Computed values

[GGA-PBEsol] NbVF6 in I4/mmm, (110) biaxial strain, ε_∥ = +2%, ε_⊥ = 0: average nearest-neighbour interatomic distance = 2.002 angstrom, shortest Nb–neighbor distance in the first coordination shell = 1.990 angstrom, distance from Nb to its farthest first-shell neighbor = 2.021 angstrom